First-principles data

## gas-phase ion-pair formation e⁻ + Co(CO)2(NO)(CNMe) → Co(CO)2(CNMe)⁺ + NO⁻ + e⁻, CNMe: methyl isocyanide
ωB97M-V//ωB97X-D3(BJ) results
remark: not checked against measurements; far from the other functionals; spin-contaminated
thermochemical threshold at 0 K: 7.36 eV

## CO⁺ + GeH2 + 2e⁻ fragmentation channel of gas-phase GeH2(CO) under electron impact
r2SCAN-D4//ωB97X-D3(BJ) results
remark: not checked against measurements
thermochemical threshold at 0 K: 14.89 eV